Computed values

compound; space group; case; method; result; experiment
ZnTi3; Pmm2; -; GGA-PBEsol; enthalpy of formation -0.04 eV/atom; -
zinc(II) selenide (ZnSe); -; on the lattice of ZnS; GGA-PBE; computed lowest direct bandgap 1.804 eV; unstrained ZnSe (wurtzite, P63mc): band gap = 2.8 eV